Calculated properties

| Compound | Space group | Functional | Static relative permittivity |
|---|---|---|---|
| Eu2W3O12 (europium(III) tungstate) | C2/c | B3LYP | 11.4 |